beta-GaS (-2.25% uniaxial strain along [0001], other dimensions held) was studied in r2SCAN+D3(BJ), where its mean nearest-neighbour distance equals 2.323 Å, its shortest Ga–neighbor distance in the first coordination shell equals 2.323 Å and its distance from Ga to its farthest first-shell neighbor equals 2.427 Å. Pt<sub>5</sub>Cd (C2/m) (on the lattice of Pt5Zn) was studied in r2SCAN, where its mean nearest-neighbour distance equals 2.727 Å and its mean distance between the cadmium site and the 12 closest atoms equals 2.775 Å. Within r2SCAN, ZnNi2AuN (P4/mmm) (on the lattice of MgNi2AuN) is found to have a mean nearest-neighbour distance of 2.096 Å and a mean distance between the zinc site and the 2 closest atoms of 2.068 Å. Zr<sub>3</sub>Pd<sub>4</sub>As<sub>4</sub> (I-42m) (on the lattice of Zr3Pd4Sb4) was studied in r2SCAN, where its mean nearest-neighbour distance equals 2.688 Å and its mean distance between the arsenic site and the 4 closest atoms equals 2.737 Å. Within r2SCAN, CaLa2YRu (P4/mmm) (on the lattice of SrLa2YRu) is found to have a mean nearest-neighbour distance of 3.049 Å and a mean distance between the calcium site and the 12 closest atoms of 3.990 Å. Within r2SCAN+rVV10, CdCP2 (P21/c) (on the lattice of HgCP2) is found to have a mean nearest-neighbour distance of 1.855 Å and a mean distance between the cadmium site and the 2 closest atoms of 2.551 Å. LuNbO<sub>4</sub> (C2/c) (on the lattice of BiNbO4) was studied in r2SCAN, where its mean nearest-neighbour distance equals 1.972 Å and its mean distance between the lutetium site and the 8 closest atoms equals 2.418 Å. Sc<sub>3</sub>InN<sub>4</sub> (Cmmm) (+4.5% biaxial strain in the (001) plane, other dimensions held) was studied in r2SCAN, where its mean nearest-neighbour distance equals 2.314 Å, its shortest N–neighbor distance in the first coordination shell equals 2.291 Å and its distance from N to its farthest first-shell neighbor equals 2.451 Å. Within r2SCAN, 2H-AgAlO<sub>2</sub> (+1.12% shear strain between [11-20] and [0001]) is found to have a mean nearest-neighbour distance of 1.965 Å, a shortest Ag–neighbor distance in the first coordination shell of 2.110 Å and a distance from Ag to its farthest first-shell neighbor of 2.110 Å. Within HSE06, PbMgC<sub>2</sub>O<sub>6</sub> (R-3) (on the lattice of BaMgC2O6) is found to have a mean nearest-neighbour distance of 1.504 Å and a mean distance between the lead site and the 6 closest atoms of 2.651 Å. CaPd<sub>3</sub>B (P4mm) (+3% shear strain between [001] and [110]) was studied in r2SCAN, where its mean nearest-neighbour distance equals 2.263 Å, its shortest Ca–neighbor distance in the first coordination shell equals 2.874 Å and its distance from Ca to its farthest first-shell neighbor equals 3.337 Å. Ca<sub>2</sub>AlAsO<sub>6</sub> (Fm-3m) (on the lattice of Sr2AlAsO6) was studied in r2SCAN, where its mean nearest-neighbour distance equals 2.017 Å and its mean distance between the calcium site and the 12 closest atoms equals 2.667 Å. Sn<sub>4</sub>PbSi<sub>3</sub> (R3m) (on the lattice of Sn4GeSi3) was studied in r2SCAN, where its mean nearest-neighbour distance equals 2.548 Å and its mean distance between the lead site and the 4 closest atoms equals 2.657 Å. Within r2SCAN, ScZn<sub>5</sub> (F-43m) (on the lattice of ScCu5) is found to have a mean nearest-neighbour distance of 2.544 Å and an average Zn-site bond length (first coordination sphere) of 2.588 Å. Within r2SCAN, WC-type MoP (+1.5% biaxial strain in the (0001) plane, other dimensions held) is found to have a mean nearest-neighbour distance of 2.475 Å, a shortest P–neighbor distance in the first coordination shell of 2.475 Å and a distance from P to its farthest first-shell neighbor of 2.475 Å. MnAlF5 (Immm) (+2.4% biaxial strain in the (100) plane, other dimensions held) was studied in HSE06, where its mean nearest-neighbour distance equals 1.857 Å, its shortest F–neighbor distance in the first coordination shell equals 1.800 Å and its distance from F to its farthest first-shell neighbor equals 2.082 Å.